Simulation summary

Compound, Symmetry, Case, Functional, Remark, Result
otherwise hydrogen-covered germanium (001)-(2×1) surface, -, "reaction SiH2Cl* → SiH* + HCl(g) (elimination from an adsorbed fragment; the group's Cl leaves with one of its own H atoms) at the two atoms of one dimer (Ge-SiH2Cl and Ge-H), A = 2.56 nm² per surface cell", rev-vdW-DF2//r2SCAN+rVV10, not checked against measurements, barrier height with respect to the start of the path 2.64 eV; ΔE‡_rev (adsorbed products) 0.32 eV
AlLi, Fd-3m, "randomly distributed Al_Li substitutional defects, concentration 12% on the lithium sublattice, 6.2 per 100 sites overall", r2SCAN on PBEsol geometries, "a cell changed shape, which a film might not allow", approx. Li share of PDOS(EF) 29 %; approx. Al share of PDOS(EF) 71 %
4H-CSi, -, "F_C-V_C complex, 4H polytype, charge state +3, at the C site with 4 Si neighbors at 1.89 Å and the C site with 4 Si neighbors at 1.88–1.90 Å", r2SCAN, such values missed their lab check; the frozen core may make Si's shifts 10 to 20% too large, "Si 2p EB(defective) − EB(pristine) in the initial-state picture for an atom 1.5 Å from the defect centre 1.23 eV; Si 2p EB(defective) − EB(pristine) in the initial-state picture for an atom 2.1 Å from the defect centre 2.27 eV; Si 2p ΔBE (initial state, defective minus perfect crystal, 2-atom average at 2.4 Å from the defect center) 1.69 eV; Si 2p EB(defective) − EB(pristine) in the initial-state picture for an atom 3.2 Å from the defect centre 2.07 eV; Si 2p EB(defective) − EB(pristine) in the initial-state picture for an atom 3.3 Å from the defect centre 2.02 eV; Si 2p EB(defective) − EB(pristine) in the initial-state picture for an atom 3.5 Å from the defect centre 0.61 eV"
elementary step Rh(CH2CHCH)(CO)2* → Rh(CO)2* + CH2CHCH* on Rh(111) at an O precoverage of 9.9 nm⁻², -, in-plane cell area 1.01 nm², optB88-vdW//rev-vdW-DF2, "the same calculation in rev-vdW-DF2 missed its lab check on clean surfaces' barriers; the layer rearranges into a higher form than its reference, and a lower one may exist; the search may have missed a lower arrangement of the layer", activation barrier relative to the adsorbed reactant 1.43 eV; activation energy of the reverse reaction from the separately adsorbed products 1.56 eV
gaseous Ge(OH)(OiPr)⁻, -, "doublet, anion of: hydroxo(isopropoxo)germanium", ωB97X-D3(BJ), -, charge on the Ge atom from Hirshfeld population analysis (HPA) -0.23 e; Hirshfeld charge on the hydroxyl group -0.33 e; sum of Hirshfeld atomic charges over the isopropoxido ligand -0.44 e; Hirshfeld spin density on Ge 0.82; Hirshfeld spin population of the OH ligand 0.07; OiPr spin population (Hirshfeld) 0.11
the gas-phase reaction [B(SH)3]2 → 2 B(SH)3, -, -, ωB97M(2)//PBE0-D3(BJ), not checked against measurements; the dimer is a loose pair, enthalpy change of dissociation at 298 K 12.0 kJ/mol
SnO + O channel of gas-phase SnO2 dissociation, -, -, B2GP-PLYP-D3(BJ)//ωB97X-D3(BJ), not checked against measurements, BDE at 0 K 2.33 eV
gas-phase ion-pair formation e⁻ + Ta(NtBu)(OH)3 → Ta(NtBu)(OH)2⁺ + OH⁻ + e⁻, -, -, B2GP-PLYP-D3(BJ)//ωB97X-D3(BJ), not checked against measurements, thermochemical onset at 0 K 10.50 eV
amorphous oxide with a metal composition of In:Ga:Zn = 2:2:1, -, "28 In atoms, quenched, defect-free, sample ID 5", HSE06 on r2SCAN geometries, "such values missed their lab check, which had only other elements; a learned potential made the glass", site-averaged absolute value of C_Q for ¹¹⁵In (all In sites) 201 MHz; ¹¹⁵In QCC C_Q (mean magnitude over the 16 atoms with an oxygen coordination number of 5) 223 MHz; ¹¹⁵In QCC C_Q (mean magnitude over the 12 atoms with an oxygen coordination number of 6) 172 MHz
beta-N4Si3, P63/m, "Si_N-V_N complex, N sites: CN = 3 to Si, d_avg = 1.74 Å, and CN = 3 to Si, d_avg = 1.74 Å, M = 0 μB (q = 0), 1 μB (q = -1), metastable at q = 0", r2SCAN, one charge is never the lowest (negative U); such values missed their lab check, "E_rel (q = 0, from the q = -1 geometry) 0.66 eV; Huang–Rhys factor in charge state 0, starting from the geometry of charge state -1 15; ħΩ (charge 0, 0/-1 configuration coordinate) 33 meV; E_rel (q = -1, from the q = 0 geometry) 0.70 eV; Huang–Rhys factor in charge state -1, starting from the geometry of charge state 0 17; ħΩ (charge -1, 0/-1 configuration coordinate) 33 meV"
"FE PbTiO3 (tetragonal, P4mm, (001) orientation) contacted on both sides by TiN(001) electrodes shorted together", -, "17 cation planes thick, ending in TiO2, rock-salt TiN strained to fit the film, abrupt single-domain model", spin-polarized r2SCAN+rVV10 on geometries relaxed without spin, "the same calculation in r2SCAN+rVV10 missed its lab check; the electrode is strained by up to 8.1%; sensitive to the k-mesh; carriers spilled into the film in r2SCAN+rVV10, so barriers and fields reflect a pinned band edge, not the interface; includes any change in the interface's bonding", Φn(P away from electrode) − Φn(P toward electrode) 0.39 eV
aqueous cleavage of the Ge-Ge bond of GeH3-GeH3 (a cluster model of germanium) by HF, -, "3 additional explicit water molecules, 1 M etchant, direct pathway without adduct formation", DLPNO-CCSD(T)/CBS//B3LYP-D4 plus ωB97M-V/SMD solvation, this method missed its lab check; ωB97M-V's barriers for Ge and SiGe are far above those from measured etch rates, "Gibbs free energy barrier at 25 °C (largest rise from the reactants or any preceding minimum) 171.9 kJ/mol; log10 k (Eyring, per bond, k in s⁻¹, 25 °C, 1 M etchant) -17.3"
m-HfO2, -, "Cu_Hf center, total magnetization (μB): 2 for q = -1, 1 for q = -2, metastable minimum for q = -1", HISS + one-dimensional multiphonon theory with HSE06 coupling, "the host also self-traps holes; from an extrapolated curve; near or past the s-wave limit, so it only shows fast capture; such values missed their lab check badly, and real capture can be far faster", "direct non-radiative multiphonon capture cross-section for holes at room temperature, defect initially in charge state -2 3.3e-14 cm²"
O interstitial near the amorphous HfO2/amorphous InGaZnO4 interface, -, "3.9 Å into the amorphous HfO2 from interface 1, bonded to 3 Hf + 1 O at charge +2, bonded to 3 Hf at charge -2, Fermi level at the VBM of amorphous InGaZnO4, against O2 molecules", HISS, one site in one model; not converged with the cell's size; not checked against measurements, ΔHf (q = +2) -3.70 eV; ΔHf (q = 0) 0.31 eV; ΔHf (q = -1) 3.49 eV
Ca/Si co-substituted wurtzite GaN with cation-site fractions of 8.33% Ca and 8.33% Si, -, "stress-free, Ga40Ca4Si4N48 SQS supercell, one configuration, monodomain", LDA, not checked against measurements, "piezoelectric tensor element e33 0.84 C/m²; piezoelectric tensor element e31 -0.43 C/m²; piezoelectric tensor element e15 -0.36 C/m²; clamped-film piezoelectric coefficient e31,f -0.69 C/m²"
"Si(110), with one H on each top Si atom", -, "recoil ejection of H from the surface, kick along the outward normal to the H atom, which has 1 H-Si bond to the surface and is outermost, 1.25 nm² cell at 0 K", r2SCAN molecular dynamics, "this method missed its lab check on differences between elements' cohesive energies; from the kinematics of one elastic head-on hit from behind, so not a sputtering threshold", He ion energy required to give the threshold recoil in a head-on elastic collision 5.74 eV; Ne ion energy required to give the threshold recoil in a head-on elastic collision 20.3 eV; Ar ion energy required to give the threshold recoil in a head-on elastic collision 38.4 eV; Kr ion energy required to give the threshold recoil in a head-on elastic collision 78.5 eV; Xe ion energy required to give the threshold recoil in a head-on elastic collision 122 eV; electron beam energy at the knock-on threshold 1.69 keV